r2SCAN with semicore states gives an O atom (bonded to 1 In, 1 Ga and 1 Zn at 1.85 to 2.11 Å) in amorphous InGaZnO4 of low density (5.24 g/cm³) (defect-free, quenched sample 7) (remark: such values missed their lab check; a learned potential made the glass) a ¹⁷O quadrupole coupling constant (C_Q) of 5.19 MHz.